HfZr2NiRu2Al3 in Amm2 / r2SCAN / interband contribution to ε_2 at 3 eV 18 / interband contribution to ε_2 at 5 eV 9.0
V(PO4)(OH) in P-1 / r²SCAN+U / hull distance 11 meV atom⁻¹ / density 3.20 g/cc
LuAg3Cl6 in R-3 / r²SCAN+rVV10 / average Bader volume per Ag atom 19.8 Å³ / average Bader volume per Lu atom 13.1 Å³ / average Bader volume per Cl atom 27.9 Å³
ordered SrRh2Sn0.5Ge1.5 in P-4m2 / r2SCAN / shear modulus μ 39.2 GPa / tensile modulus 105 GPa / negative ratio of transverse to axial strain 0.34 / density 7.87 g/cc / bulk modulus (K) 113 GPa / universal anisotropy index A^U 0.31
TiNi9Sn2 in P4/mmm / r2SCAN / Re(ε) at 633 nm -8.6 / imaginary part of the relative permittivity at 633 nm 26
La2SiAt2 in P-3m1 / r²SCAN shifted to the HSE06 gap + spin-orbit coupling / theoretical onset–gap separation (E_onset − E_gap) 0.28 eV / direct absorption onset at α = 10 μm⁻¹ 0.74 eV / α_dir(589 nm) 18 per μm / theoretical maximum power conversion efficiency of a 0.5 μm thick solar cell from direct absorption 6.1 %
C13H22O in P-1 / HSE06 / theoretical E_g (direct) 6.16 eV / theoretical energy gap including spin-orbit interaction 6.16 eV
MoRh2Al8 in Immm / r2SCAN / DOS(E_F) 0.15 per eV per atom
AgMnInTe3 in Cm / r²SCAN+rVV10 / incompressibility 43 GPa
BiSbTe3 in P21/m / HSE06 / theoretical E_g (direct) 0.92 eV / theoretical energy gap including spin-orbit interaction 0.31 eV / theoretical E_g^dir (with SOC) 0.49 eV
BaAuGa2Ge in I-4m2 / r2SCAN / Fermi-level DOS including spin-orbit effects 0.37 per eV per atom
PbFCl-type BaHCl / r2SCAN / ab-plane hole mass 9.2 mₑ / c-axis hole effective mass 0.71 mₑ
ScPd2Ga3 in P6/mmm / r2SCAN / heat of formation -0.67 eV atom⁻¹
AgCuF6 in R-3 / HSE06 / theoretical energy band gap 2.55 eV
C13H16N2O9 in P21 / r²SCAN+rVV10 shifted to the HSE06 gap / direct absorption onset at α = 1 μm⁻¹ 4.77 eV / theoretical onset–gap separation (E_onset − E_gap) 0.00 eV / direct absorption onset at α = 10 μm⁻¹ 4.77 eV / α_dir(589 nm) 0.00 per μm / theoretical maximum power conversion efficiency of a 0.5 μm thick solar cell from direct absorption 0.0 %
KPF6 in Fm-3m / r2SCAN / heat of formation -2.99 eV atom⁻¹ [expt.: KPF6 (phase not stated): formation enthalpy -2337 kJ/mol, or -3.028 eV/atom]
C32H30Cu2N6O6 in P-1 / r²SCAN+rVV10 / N 2p PDOS per atom integrated over occupied states 3.5 / occupied N 2p band center relative to the valence band maximum -5.06 eV / H 1s PDOS per atom integrated over occupied states 0.6 / occupied H 1s band center relative to the valence band maximum -6.46 eV / Cu 3d PDOS per atom integrated over occupied states 9.3 / occupied Cu 3d band center relative to the valence band maximum -2.67 eV
CsMgMn2Cl8 in P-3 / HSE06 / magnitude of the largest Mn magnetic moment within atomic spheres 4.07 μ_B
Y2Ru in I4/mmm / r²SCAN+rVV10 / color coordinate L* 75 / a* 1 / colour coordinate b* 5 / C* 5
TiFe4Si2 in P42/mnm / r2SCAN / hyperbolic bandwidth 0.00 eV / mean interband ε″ (800–2500 nm) 42
Nb3Te4 in P63/m / r²SCAN+rVV10 / average Bader volume per Nb atom 15.9 Å³ / average Bader volume per Te atom 32.0 Å³
PdAuF6 in P-1 / r2SCAN / electron effective mass m* 3.80 mₑ
Zr2VCo3 in P63/mmc / r2SCAN / shortest V–Co distance 2.42 Å / shortest Zr–Co distance 2.76 Å
C3H10I3NO3Pb in C2 / r²SCAN+rVV10 shifted to the HSE06 gap / real part of the refractive index at 589 nm with the electric field 16° off the a axis 2.07 / principal refractive index at 589 nm (axis inclined 13° to c) 2.12 / b-axis refractive index at 589 nm 2.37